crystal & symmetry & system & lab value & method & remark & result \\
\hline
Zn$_6$S$_3$Se$_2$Te & P31m & - & - & AM05+U & - & conduction-band effective mass 0.16 m₀ \\
intermetallic TaCu$_2$Al & P4/mmm & - & - & PET-OMat-S (machine-learned potential) & - & B$_0$ 151 GPa \\
barium lanthanum tantalum oxide (Ba$_2$LaTaO$_6$) & P2$_1$/c & - & - & DFT-PBEsol & - & formation energy -3.17 eV atom⁻¹ \\
Sc$_2$AsSe & Pmmn & - & - & DFT-r2SCAN & - & B$_0$ 88 GPa \\
intermetallic Y$_3$Ru$_2$Cd & P4/mmm & same cell size and shape as Y$_3$Ru$_2$In & - & DFT-PBEsol & - & resistivity ρ at 300 K 15.6 μΩ·cm \\
B$_2$NP & Pmc2$_1$ & - & - & DFT-HSE06 & - & calculated energy band gap 1.96 eV \\
VCrNi8 & P4/m & - & - & DFT-r2SCAN & - & formation energy -0.02 eV atom⁻¹ \\
Mg$_2$STe & R3m & - & - & DFT-HSE06 & - & calculated energy band gap 2.33 eV \\
scandium yttrium nitride (Sc$_2$YN$_3$) & P2$_1$/m & - & - & DFT-r2SCAN & - & mean bond length between the Y site and its 6 nearest neighbours 2.379 Å \\
Sr2FeTaO6 & Fm-3m & - & - & LAK & not the ground state; doubtful: it includes the strain energy of another functional's geometry & formation energy -3.03 eV atom⁻¹ \\
AlMoSiN & P6$_3$mc & - & - & DFT-PBEsol & - & B$_0$ 192 GPa \\
Cs$_2$Cd$_2$SSe$_2$ & C2/m & - & - & DFT-PBEsol & - & hole effective mass m$_h$* harmonically averaged over directions 0.618 m₀; Hill-averaged shear modulus G$_H$ 10.40 GPa; Hill-averaged Young's modulus 26.88 GPa; Poisson's ratio (Voigt–Reuss–Hill average) 0.292; polycrystalline P-wave velocity 2.672 km/s \\
Ag$_2$IrNiCu$_2$Al$_2$ & P$\bar{4}$m2 & - & - & DFT (LDA) & - & calculated energy band gap 0.00 eV \\
Sr$_3$BrCl$_5$ & Amm2 & - & - & DFT-PBEsol & - & Hill-averaged shear modulus G$_H$ 13.63 GPa; Hill-averaged Young's modulus 35.12 GPa; Poisson's ratio (Voigt–Reuss–Hill average) 0.288; polycrystalline P-wave velocity 3.537 km/s; aggregate shear-wave velocity V$_S$ 1.929 km/s \\
FeTl3 & P42/mnm & - & - & DFT-PBEsol & - & D(E) averaged from about 0.4 eV below to about 0.4 eV above E$_F$ 0.548 states/eV per atom; spin polarization near the Fermi level 0.79 %; highest spin magnetic moment among all atomic sites 2.229 μB \\
Sr2Ru4Si2AsP & Amm2 & -3% uniaxial strain along [010], other dimensions held & - & mBEEF & - & D(E) averaged from about 0.2 eV below to about 0.2 eV above E$_F$ 0.453 states/eV per atom; energy relative to the unstrained structure 15.53 meV/atom; longitudinal stress in uniaxial tension (+) or compression (−) -8.683 GPa \\
intermetallic CrPb$_2$ & I4/mmm & - & - & LAK & not the ground state & cell volume per atom 30.0 Å³/atom \\
ScAgS2 & P-3m1 & - & - & PET-OMAD-S (machine-learned potential) & - & cell volume per atom 18.4 Å³/atom \\
SrYIr4 & F-43m & - & - & rev-vdW-DF2 & - & D(E) averaged from about 0.2 eV below to about 0.2 eV above E$_F$ 0.922 states/eV per atom \\
Nb2CSi & P63/mmc & - & - & DFT-HSE06 & - & elastic tensor component C$_{33}$ 374.4 GPa; elastic tensor component C$_{44}$ 209.1 GPa; Poisson's ratio (Voigt–Reuss–Hill average) 0.269; polycrystalline P-wave velocity 7.589 km/s; aggregate shear-wave velocity V$_S$ 4.267 km/s; Debye temperature from elastic wave velocities 590.8 K \\
W & Im-3m & - & resistivity = 5.5 μΩ cm (body-centered cubic) & DFT-r2SCAN & - & resistivity ρ at 300 K 5.0 μΩ·cm \\
oxygen & P3$_2$21 & - & - & RS-DDH & - & calculated energy band gap 8.87 eV \\
Rb2PdF5 & P4/mmm & - & - & DFT-PBEsol & - & D(E) averaged from about 0.2 eV below to about 0.2 eV above E$_F$ 0.066 states/eV per atom \\
calcium copper silicide (Ca$_2$CuSi) & Amm2 & same cell size and shape as Ca$_2$IrSi & - & OFR2 & - & D(E) averaged from about 0.2 eV below to about 0.2 eV above E$_F$ 0.709 states/eV per atom; ⟨v$_F$⟩ 3.412 10⁵ m/s \\